InP (F-43m), ordered alloy with Ge on 1 of 8 In sites, neutral In7GeP8 cell of symmetry F-43m, in tension along [111], other stresses relaxed
functional: DFT-r2SCAN
volumetric strain at a tensile strain of 15%: 8.8 %
volumetric strain at a tensile strain of 17.5%: 10.9 %
volumetric strain at a tensile strain of 20%: 13.3 %

Mo3Si (Pm-3n), Cr3Si-type structure, in shear on (011) along [100], other stresses relaxed
functional: DFT-r2SCAN
remark: past the first instability in r2SCAN
volume strain εV under 28% applied shear strain: 3.0 %
volume strain εV under 29.7% applied shear strain: 3.3 %
volume strain εV under 31.5% applied shear strain: 3.7 %
volume strain εV under 35% applied shear strain: 4.5 %

ZrO2 (P4_2/nmc), tetragonal structure, [110] uniaxial tensile stress, remaining stresses relaxed to zero
functional: DFT-r2SCAN
volumetric strain at a tensile strain of 1%: 0.6 %
volumetric strain at a tensile strain of 2.5%: 1.6 %

Ni3Sn4 (C2/m), Ni3Sn4-type structure, b < c < a setting, β = 105°, uniaxial tension along [100], all other stress components relaxed
functional: DFT-r2SCAN
volumetric strain at a tensile strain of 1%: 0.5 %
volumetric strain at a tensile strain of 2.5%: 1.2 %
volumetric strain at a tensile strain of 5%: 2.5 %
volumetric strain at a tensile strain of 7.5%: 3.9 %
volumetric strain at a tensile strain of 10%: 5.3 %
volumetric strain at a tensile strain of 12.5%: 6.5 %

PtAl2 (Fm-3m), fluorite-type structure, in shear on (111) along [11-2], other stresses relaxed
functional: DFT-r2SCAN
remark: past the first instability in r2SCAN
volume strain εV under 17.5% applied shear strain: -0.1 %
volume strain εV under 21% applied shear strain: -0.3 %
volume strain εV under 24.5% applied shear strain: -0.6 %
volume strain εV under 28% applied shear strain: -1.2 %
volume strain εV under 31.5% applied shear strain: -1.7 %
volume strain εV under 33% applied shear strain: -2.1 %

NbAl3 (I4/mmm), D0₂₂ structure, uniaxial strain normal to (110), lateral dimensions fixed
functional: DFT-r2SCAN
volumetric strain at a tensile strain of 18%: 18.0 %
volumetric strain at a tensile strain of 21%: 21.0 %
volumetric strain at a tensile strain of 24%: 24.0 %
volumetric strain at a tensile strain of 27%: 27.0 %

RuSi (Pm-3m), under uniaxial tension along [221], all other stress components relaxed
functional: DFT-r2SCAN
remark: past the first instability in r2SCAN
volumetric strain at a tensile strain of 22.5%: 9.7 %
volumetric strain at a tensile strain of 25%: 10.8 %
volumetric strain at a tensile strain of 27.5%: 11.8 %
volumetric strain at a tensile strain of 30%: 12.7 %

CuI (F-43m), in shear on (111) along [11-2], other stresses relaxed
functional: DFT-r2SCAN
volume strain εV under 21% applied shear strain: -1.0 %
volume strain εV under 24.5% applied shear strain: -1.4 %
volume strain εV under 28% applied shear strain: -1.9 %
volume strain εV under 31.5% applied shear strain: -2.4 %
volume strain εV under 35% applied shear strain: -2.9 %
volume strain εV under 38.5% applied shear strain: -3.5 %

Mo (Im-3m), periodically ordered alloy containing 1 Au_Mo per 16 Mo lattice sites, neutral Mo15Au supercell, space group Pm-3m, uniaxial tension along [100], transverse stresses relaxed
functional: DFT-r2SCAN
volumetric strain at a tensile strain of 1%: 0.4 %
volumetric strain at a tensile strain of 2.5%: 1.0 %
volumetric strain at a tensile strain of 5%: 1.9 %
volumetric strain at a tensile strain of 7.5%: 2.8 %
volumetric strain at a tensile strain of 10%: 3.5 %
volumetric strain at a tensile strain of 11.2%: 3.7 %

CuAl2 (I4/mcm), C16-type, sheared along [001] on the (110) plane, remaining stresses relaxed to zero
functional: DFT-r2SCAN
remark: the structure may change to another form before the highest stress; past the first instability in r2SCAN
volume strain εV under 25.4% applied shear strain: 3.2 %
volume strain εV under 26.2% applied shear strain: 3.4 %
volume strain εV under 28% applied shear strain: 3.8 %
volume strain εV under 31.5% applied shear strain: 4.7 %
volume strain εV under 35% applied shear strain: 5.7 %
volume strain εV under 36.8% applied shear strain: 6.1 %

CdS (F-43m), sheared along [11-2] on (111), cell otherwise free to relax
functional: DFT-r2SCAN
volume strain εV under 1.4% applied shear strain: 0.0 %
volume strain εV under 3.5% applied shear strain: -0.1 %
volume strain εV under 7% applied shear strain: -0.2 %
volume strain εV under 10.5% applied shear strain: -0.5 %
volume strain εV under 14% applied shear strain: -0.9 %
volume strain εV under 17.5% applied shear strain: -1.4 %

TiN (Fm-3m), periodically ordered alloy containing 1 B_N per 8 N lattice sites, neutral Ti8N7B cell of symmetry Fm-3m, in tension along [100], other stresses relaxed
functional: DFT-r2SCAN
volumetric strain at a tensile strain of 1%: 0.6 %
volumetric strain at a tensile strain of 2.5%: 1.6 %
volumetric strain at a tensile strain of 5%: 3.3 %
volumetric strain at a tensile strain of 7.5%: 5.0 %
volumetric strain at a tensile strain of 10%: 6.7 %
volumetric strain at a tensile strain of 12.5%: 8.4 %

CoSi2 (Fm-3m), CaF2 prototype, tensile axis ∥ [211], all other σij = 0
functional: DFT-r2SCAN
remark: past the first instability in r2SCAN
volumetric strain at a tensile strain of 10%: 3.5 %
volumetric strain at a tensile strain of 11.2%: 3.9 %
volumetric strain at a tensile strain of 11.9%: 4.0 %
volumetric strain at a tensile strain of 12.5%: 4.2 %
volumetric strain at a tensile strain of 13.8%: 4.8 %
volumetric strain at a tensile strain of 15%: 5.5 %

SnS2 (P-3m1), 1T polytype, in shear on (0001) along [2-1-10], other stresses relaxed
functional: r2SCAN+rVV10
remark: the indices depend on the axes' setting, which may be turned 180° about c from the usual one
volume strain εV under 8.8% applied shear strain: 1.3 %
volume strain εV under 10.5% applied shear strain: 1.7 %

Ag3Sn (Pmmn), D0a structure, axes b < c < a, in shear on (001) along [010], other stresses relaxed
functional: DFT-r2SCAN
volume strain εV under 13.1% applied shear strain: 0.7 %
volume strain εV under 14% applied shear strain: 0.8 %

NbN (Fm-3m), sheared along [1-10] on (111), cell otherwise free to relax
functional: DFT-r2SCAN
remark: in r2SCAN the structure is unstable, or nearly so, even before it's strained
volume strain εV under 1.4% applied shear strain: 0.0 %
volume strain εV under 3.5% applied shear strain: 0.0 %
volume strain εV under 7% applied shear strain: 0.2 %
volume strain εV under 8.8% applied shear strain: 0.3 %
volume strain εV under 9.6% applied shear strain: 0.4 %
volume strain εV under 10.5% applied shear strain: 0.4 %